Crystal & Case & Functional & Remark & Shortest Cr-O distance (center to ligand) [Å] & Longest Cr-O distance (center to ligand) [Å] & Smallest O-Cr-O angle [degrees] & Largest O-Cr-O angle [degrees] \\
\hline
gaseous CrO2(OiPr)2⁺ & doublet, cation of: diisopropoxodioxochromium & ωB97X-D3(BJ) & the ion is at best metastable & 1.535 & 1.898 & 105 & 114 \\